| Crystal | System | Functional | Remark | C_Q(¹⁷O) [MHz] | Quadrupole asymmetry parameter η |
|---|---|---|---|---|---|
| underdense amorphous InGaZnO$_4$ of density 5.53 g/cm³ | O atom (bonded to 3 Ga at 1.84 to 2.06 Å), non-defective cell, melt-quench realization 5 | r2SCAN | such values missed their lab check; a learned potential made the glass | 4.78 | 0.87 |